DFT results

LiCo$_2$O$_4$ (space group P2/m), -0.75% uniaxial strain along [010]
functional: SevenNet-0 (machine-learned potential)
strain-induced change in total energy: 0.205 meV/atom
uniaxial tensile stress (negative in compression): -0.924 GPa

Co$_5$Ge$_2$Si$_3$ (space group P4/mmm), +2.25% biaxial strain in the (001) plane, other dimensions held
functional: SevenNet-0 (machine-learned potential)
strain-induced change in total energy: 13.15 meV/atom
direction-averaged in-plane stress σ$_{ip}$ (positive for tension): 7.866 GPa

wurtzite aluminium nitride, +3.6% shear strain between [0001] and [1-100]
functional: r2SCAN+D3(BJ)-ATM
strain-induced change in total energy: 5.165 meV/atom
tangential stress: 4.446 GPa

Sc2TiSiO7 (space group Cm), -1.2% biaxial strain in the (001) plane
functional: GGA-PBE
strain-induced change in total energy: 2.759 meV/atom
direction-averaged in-plane stress σ$_{ip}$ (positive for tension): -2.744 GPa

GeSiO$_4$ (space group I-4), -1.5% biaxial strain in the (110) plane
functional: PET-OMat-S (machine-learned potential)
strain-induced change in total energy: 1.656 meV/atom
direction-averaged in-plane stress σ$_{ip}$ (positive for tension): -1.106 GPa

HfCoGe$_2$Si$_2$ (space group R3m), -2% biaxial strain in the (11-20) plane
functional: PET-MAD-S 1.6 (machine-learned potential)
strain-induced change in total energy: 10.84 meV/atom
direction-averaged in-plane stress σ$_{ip}$ (positive for tension): -5.441 GPa

α-quartz silicon(IV) oxide (space group P3$_2$21), +2.4% biaxial strain in the (0001) plane, other dimensions held
functional: GGA-PBEsol
strain-induced change in total energy: 2.467 meV/atom
direction-averaged in-plane stress σ$_{ip}$ (positive for tension): 1.593 GPa

4H-zinc(II) sulfide, +0.8% biaxial strain in the (0001) plane
functional: Stillinger-Weber (force field)
strain-induced change in total energy: 0.736 meV/atom
direction-averaged in-plane stress σ$_{ip}$ (positive for tension): 0.739 GPa

CuInGeSe4 (space group I-4), -1% biaxial strain in the (001) plane
functional: AM05
strain-induced change in total energy: 0.583 meV/atom
direction-averaged in-plane stress σ$_{ip}$ (positive for tension): -0.356 GPa

rock-salt hafnium(III) nitride, -1.5% biaxial strain in the (001) plane, other dimensions held
functional: PET-OMat-S (machine-learned potential)
strain-induced change in total energy: 10.99 meV/atom
direction-averaged in-plane stress σ$_{ip}$ (positive for tension): -10.55 GPa

CoPdNi$_2$ (space group Pmm2), +2.4% biaxial strain in the (010) plane
functional: PET-OMat-S (machine-learned potential)
strain-induced change in total energy: 12.49 meV/atom
direction-averaged in-plane stress σ$_{ip}$ (positive for tension): 6.598 GPa

Ga$_6$PAs$_2$Sb$_3$ (space group Pm), +1.5% uniaxial strain along [001]
functional: PET-MAD-S 1.6 (machine-learned potential)
strain-induced change in total energy: 1.710 meV/atom
uniaxial tensile stress (negative in compression): 1.432 GPa